r²SCAN gives wurtzite-stannite copper zinc germanium sulfide [Pmn2₁] a longest distance from Cu to its first shell of neighbours of 2.304 Å.

GGA-PBEsol predicts that Cu₂GaLa [R3̄m] has a formation energy of -0.3 eV/atom.

PET-OMat-S (machine-learned potential) predicts that CGaMoV [P3̄m1] (remark: without LO-TO splitting) has a highest zone-center phonon of 664 cm-1.

GGA-PBEsol predicts that PdPtTlZr [F4̄3m] has a volume of 18 Å³/atom.

r²SCAN gives Ni₆SiV [P4/mmm] a formation energy of -0.3 eV/atom.

r²SCAN+rVV10 gives C₆H₈N₂O₂ [P2₁/c] an electron effective mass of 2.54 m_e.

rev-vdW-DF2 predicts that Ag₂PdSn₄ [C2/m] has a density of states within about 0.2 eV of the Fermi level of 0.413 states/eV per atom.

HISS predicts that CdPd₂Y₃ [P4/mmm] has a density of states within about 0.2 eV of the Fermi level of 0.647 states/eV per atom.

GFN1-xTB (tight binding) predicts that S₅TeTiW₂ [Cm] ((001) in-plane biaxial strain of +0.5%) (remark: doubtful: it relaxed to a cell whose proportions differ from the given one's by over 8%) has an energy relative to the unstrained cell of 0.367 meV/atom and a mean in-plane stress, positive in tension of 0.651 GPa.

PET-MAD-S 1.6 (machine-learned potential) gives Al₂BIn₂P₅ [Cm] ((010) in-plane biaxial strain of +2.4%) a volume of 21 Å³/atom.

HSE06 gives GaAl7P2As6 [Pm] a lattice constant a of 6.883 Å, a lattice constant b of 3.977 Å, a lattice constant c of 13.18 Å, a density of 3.599 g/cm³, a mean distance to the nearest neighbour of 2.416 Å and a β of the conventional cell of 100.0 °.

GGA-PBEsol predicts that CuFeGa₂Ir₂Ti₂ [P4̄m2] (P4̄m2-type order, 100% pairs of dissimilar atoms) has a lattice constant a of 4.225 Å, a lattice constant c of 6.043 Å, a density of 11.38 g/cm³ and a mean distance to the nearest neighbour of 2.583 Å.

r²SCAN gives AuPd₄Sb [R3̄m] a volume of 19 Å³/atom.

GGA-PBEsol gives SSn₂ [P6₃/mmc] a formation energy of -0.2 eV/atom.

optB88-vdW predicts that a 2D sheet of SSeW has a mean in-plane Young's modulus of the sheet of 127.8 N/m.

rev-vdW-DF2 predicts that titanium diselenide [R3̄m] ((0001) in-plane biaxial strain of +2.4%) (remark: doubtful: the average over energy may be far from the value at the Fermi level itself, and can even change the other way) has a density of states within about 0.2 eV of the Fermi level of 0.296 states/eV per atom.

HSE06 predicts that Be₂CdS₃ [Cc] (at the lattice parameters of MgBe₂S₃) has a mean distance to the nearest neighbour of 2.143 Å and a mean distance from the Cd site to its 4 nearest neighbours of 2.482 Å.

GGA-PBEsol gives Ga₄PtRu₃ [R3̄m] a formation energy of -0.5 eV/atom.

GGA-PBEsol gives NaB6C [Amm2] a volume of 8 Å³/atom.

BEEF-vdW gives Ru₄Ta₂W₃ [P3̄m1] a volume of 16 Å³/atom.

GGA-PBEsol gives CMn₂ [C2/m] (↑↑↓↓) a density of states within about 0.4 eV of the Fermi level of 0.892 states/eV per atom, a largest spin moment on one atom of 1.468 μB and an energy relative to the parallel start of 13.32 meV per Mn atom.

GGA-PBEsol gives LuGa2 [P6/mmm] a volume of 18 Å³/atom.

mBEEF gives Ta2Ti2Cu3 [P3m1] a density of states within about 0.2 eV of the Fermi level of 1.057 states/eV per atom.

GGA-PBEsol gives scandium oxyiodide [Pmmn] a hole mass (harmonic mean over directions) of 0.899 m_e.